| Compound | Symmetry | Case | Method | Result |
|---|---|---|---|---|
| Ca3 S1 Si1 | P3m1, #156 | - | WC | formation energy -0.9 eV atom⁻¹ |
| B1 Mo2 P1 W2 | P21, #4 | +0.5% [100] uniaxial strain | r2SCAN meta-GGA | electronic DOS in a window of about ±0.4 eV centered on the Fermi energy 0.493 states/eV per atom; E(ε) − E(0) 0.406 meV atom⁻¹; uniaxial stress (+ tensile, − compressive) 1.850 GPa |